formula  symmetry  case  functional  remark  ²⁵Mg isotropic hyperfine coupling constant [MHz]  b(²⁵Mg) = (A∥ − a)/2 [MHz]
MgO  Fm-3m  Ga on Mg's site next to a vacancy of Mg, charge +1, spin 1, about C2v symmetry, nucleus: Mg with 6 O at 2.06 to 2.14 Å, 2.14 Å from the atom with the most spin, mean of 4 alike  DD-PBE0 on HSE06 geometries  the isotropic part lacks core polarization  1.02  -0.12